{"formula": "La2Zn2Al", "sg": "Cmmm", "xc": "r2SCAN", "number of electrons in occupied 3p states per Al atom": 2.3, "Al 3p-band center vs. EF (occupied states) [eV]": -1.45}
{"formula": "monoclinic BaH2Te2O8", "sg": "P2_1/c, no. 14", "xc": "r2SCAN", "number of electrons in occupied 5p states per Te atom": 1.3, "Te 5p-band center vs. VBM (occupied states) [eV]": -5.24, "number of electrons in occupied 2p states per O atom": 5.0, "O 2p-band center vs. VBM (occupied states) [eV]": -2.33}